DFT results

When Ho2 Sc3 Se6 (C2/m) is calculated with r2SCAN, the coherence length without defects in r2SCAN is 2006 nm, the London penetration depth without defects in r2SCAN is 58 nm, the product of λ and the phonons' mean square energy in r2SCAN is 137 meV² and the logarithmic mean energy of the phonons that couple in r2SCAN is 16.0 meV. When YAu6Si2 (P4/mmm) is calculated with r2SCAN, the coherence length without defects in r2SCAN is 864 nm, the London penetration depth without defects in r2SCAN is 47 nm, the product of λ and the phonons' mean square energy in r2SCAN is 115 meV² and the logarithmic mean energy of the phonons that couple in r2SCAN is 7.7 meV. When O4 Sc2 Y1 (Cmcm) is calculated with r2SCAN, the coherence length without defects in r2SCAN is 2474 nm, the London penetration depth without defects in r2SCAN is 81 nm, the product of λ and the phonons' mean square energy in r2SCAN is 568 meV² and the logarithmic mean energy of the phonons that couple in r2SCAN is 31.8 meV. We ran r2SCAN on LaRhPdGe2 (P4/nmm) and found that its coherence length without defects in r2SCAN is 2022 nm, its London penetration depth without defects in r2SCAN is 57 nm, its product of λ and the phonons' mean square energy in r2SCAN is 88 meV² and its logarithmic mean energy of the phonons that couple in r2SCAN is 11.9 meV. When Ba2 N1 (R-3m) is calculated with r2SCAN, the coherence length without defects in r2SCAN is 1306 nm, the London penetration depth without defects in r2SCAN is 110 nm, the product of λ and the phonons' mean square energy in r2SCAN is 190 meV² and the logarithmic mean energy of the phonons that couple is 13.0 meV. We ran r2SCAN on Er3 Ni6 Sn5 (Immm) and found that its coherence length without defects in r2SCAN is 590 nm, its London penetration depth without defects in r2SCAN is 69 nm, its product of λ and the phonons' mean square energy in r2SCAN is 95 meV² and its logarithmic mean energy of the phonons that couple is 11.3 meV. When O1 Sn3 Ti5 (P6₃/mcm) is calculated with r2SCAN, the coherence length without defects in r2SCAN is 933 nm, the London penetration depth without defects in r2SCAN is 99 nm, the product of λ and the phonons' mean square energy in r2SCAN is 231 meV² and the logarithmic mean energy of the phonons that couple in r2SCAN is 19.9 meV. We ran r2SCAN on DyIrGe (Pnma) and found that its coherence length without defects in r2SCAN is 3042 nm, its London penetration depth without defects in r2SCAN is 83 nm, its product of λ and the phonons' mean square energy in r2SCAN is 78 meV² and its logarithmic mean energy of the phonons that couple in r2SCAN is 11.7 meV. When Er2 S6 Sc3 (C2/m) is calculated with r2SCAN, the coherence length without defects in r2SCAN is 1821 nm, the London penetration depth without defects in r2SCAN is 54 nm, the product of λ and the phonons' mean square energy in r2SCAN is 242 meV², the logarithmic mean energy of the phonons that couple in r2SCAN is 21.0 meV and the depairing current density without defects is 1.91 MA/cm².